V₂ZnN in P6₃/mmc by PBEsol+DMFT -> largest screened d-shell local moment in the paramagnetic phase 0.218 μ_B, largest instantaneous d-shell moment m_inst 1.865 μ_B, quasiparticle mass enhancement 1/Z 1.335
fcc Fe in Fm-3m, Sb substituting for Fe, 1 in 27 by PBEsol+DMFT -> largest screened d-shell local moment in the paramagnetic phase 1.755 μ_B, largest instantaneous d-shell moment m_inst 2.397 μ_B
TbFe₂Si₂ in I4/mmm by PBEsol+DMFT (remark: not the ground state) -> largest screened d-shell local moment in the paramagnetic phase 0.354 μ_B, largest instantaneous d-shell moment m_inst 1.708 μ_B
VIr₅ in Amm2 by PBEsol+DMFT -> largest screened d-shell local moment in the paramagnetic phase 0.120 μ_B, largest instantaneous d-shell moment m_inst 1.831 μ_B, quasiparticle mass enhancement 1/Z 1.038